{"formula": "surface reaction Al(CH3CH(CH2)CH3)F2(ads) → Al(CH3CH(CH2)CH3)F(ads) + F(ads) on RuAl(110) with Al/Ru termination", "xc": "RPBE//rev-vdW-DF2", "remark": "this method puts whole depositions too far uphill", "energy change of the surface reaction, each species adsorbed on its own [eV]": 0.60}